Computed values

crystal & symmetry & system & theory & remark & result \\
\hline
1T-Se2V & - & (0001) biaxial strain, ε = +0.8% & HSE06+D3(BJ) & without LO-TO splitting & highest Γ-point phonon frequency 349 cm⁻¹ \\
hexagonal Mn5Rh & P-62m & - & OFR2 & - & density of electronic states g(E) within roughly 0.2 eV on either side of the Fermi level 1.234 states/eV per atom \\